First-principles data

* CaGdGaHfO6 (space group Pc): r²SCAN B0 186 GPa
* tetragonal Y3Zr2Sn2Sb (space group No. 139): r²SCAN (remark: the magnetic order is undecided) magnetic moment 0.00 μB/atom
* rhombohedral CuTaO3 (space group No. 167): r2SCAN+U+rVV10 mass per unit volume 8.85 g/cm^3, ΔE vs. competing phases 33 meV atom⁻¹
* GaVI2Br (space group Pnma): r2SCAN+rVV10 formation energy from the elements -0.73 eV atom⁻¹
* cubic CaHg2In (space group No. 225), (110) face: RPBE (remark: relaxed again to a volume 14% larger than its try's) RPBE ΔE_ads(*O) 0.15 eV, *CO adsorption energy ΔE from RPBE -0.32 eV, O adsorption energy minus CO adsorption energy (RPBE) 0.47 eV
* rhombohedral PbMg2ZrO6 (space group No. 148): r²SCAN formation energy from the elements -2.57 eV atom⁻¹
* rhombohedral CaEu2Ag2 (space group No. 148), (10-11) face: r²SCAN energy of nitrogen adsorption with the regularized-restored SCAN (r²SCAN) functional -1.42 eV
* LiBa4NiW2O12 (space group C2/m): r2SCAN+U mass per unit volume 7.36 g/cm^3, ΔE vs. competing phases 26 meV atom⁻¹
* tetragonal Zr5AgIn2 (space group No. 140): r²SCAN maximum on-site magnetic moment 0.52 μB, μ0M 0.23 T, magnitude of the spin polarization at the Fermi level 23 %, energy by which FM order is favored over the best competing order 5 meV per magnetic atom
* orthorhombic Dy2O3 (space group No. 62), (100) face: r²SCAN surface energy γ 0.96 J/m²
* Ag15MgCd8AlGe7Se32 (space group P1), (01-1) surface: r²SCAN surface energy γ 0.34 J/m²
* NaBaSnTaO6 (space group P42/mmc), (001) surface: r²SCAN (remark: may be polar) surface energy γ 1.34 J/m²
* defect chalcopyrite CdIn2Te4: r2SCAN+rVV10 formation energy from the elements -0.47 eV atom⁻¹
* rhombohedral Ge4Te3S (space group No. 160): r2SCAN+D4 volume per atom 26.8 Å^3/atom
* CaPbFeGaO5 (space group P212121): r2SCAN+U G-modulus 56 GPa, Young's modulus E 144 GPa
* orthorhombic Zn3BeO4 (space group No. 31): HSE calculated smallest valence-to-conduction band separation at the same k-point 3.49 eV